{"formula": "NbZrC2", "sg": "I41/amd, tetragonal", "xc": "DFT-r2SCAN", "mean ε2 of the transitions between bands from 800 to 2500 nm": 20.2, "mean absorption of a small sphere in water from 700 to 1350 nm [μm² per μm³]": 12.2, "mean absorption of a small sphere in water from 400 to 700 nm [μm² per μm³]": 11.3}
{"formula": "Sc4BiTe3", "sg": "R-3m, rhombohedral", "xc": "DFT-r2SCAN", "mean ε2 of the transitions between bands from 800 to 2500 nm": 7.1, "mean absorption of a small sphere in water from 700 to 1350 nm [μm² per μm³]": 15.0, "mean absorption of a small sphere in water from 400 to 700 nm [μm² per μm³]": 16.1}
{"formula": "ScReSi", "sg": "Pnma", "xc": "DFT-r2SCAN", "mean ε2 of the transitions between bands from 800 to 2500 nm": 26.1, "mean absorption of a small sphere in water from 700 to 1350 nm [μm² per μm³]": 4.3, "mean absorption of a small sphere in water from 400 to 700 nm [μm² per μm³]": 10.5}
{"formula": "Zr2Te3", "sg": "R-3, rhombohedral", "xc": "DFT-r2SCAN", "mean ε2 of the transitions between bands from 800 to 2500 nm": 18.5, "mean absorption of a small sphere in water from 700 to 1350 nm [μm² per μm³]": 8.5, "mean absorption of a small sphere in water from 400 to 700 nm [μm² per μm³]": 15.2}
{"formula": "La3Te2S", "sg": "P-3m1, trigonal", "xc": "r²SCAN+rVV10", "mean ε2 of the transitions between bands from 800 to 2500 nm": 14.0, "mean absorption of a small sphere in water from 700 to 1350 nm [μm² per μm³]": 21.0, "mean absorption of a small sphere in water from 400 to 700 nm [μm² per μm³]": 21.7}
{"formula": "TaZrN", "sg": "P4/nmm, tetragonal", "xc": "DFT-r2SCAN", "mean ε2 of the transitions between bands from 800 to 2500 nm": 27.4, "mean absorption of a small sphere in water from 700 to 1350 nm [μm² per μm³]": 5.8, "mean absorption of a small sphere in water from 400 to 700 nm [μm² per μm³]": 21.4}
{"formula": "InSc8S4", "sg": "I4/m, tetragonal", "xc": "DFT-r2SCAN", "mean ε2 of the transitions between bands from 800 to 2500 nm": 34.9, "mean absorption of a small sphere in water from 700 to 1350 nm [μm² per μm³]": 8.0, "mean absorption of a small sphere in water from 400 to 700 nm [μm² per μm³]": 21.3}
{"formula": "Pd6NbMg", "sg": "Fm-3m, cubic", "xc": "DFT-r2SCAN", "mean ε2 of the transitions between bands from 800 to 2500 nm": 33.2, "mean absorption of a small sphere in water from 700 to 1350 nm [μm² per μm³]": 2.7, "mean absorption of a small sphere in water from 400 to 700 nm [μm² per μm³]": 9.0}